DFT results

Ba4Hf2C2O7 (space group No. 129)
functional: hybrid DFT (HSE06)
theoretical smallest direct gap: 4.32 eV
theoretical band-gap energy (incl. SOC): 4.25 eV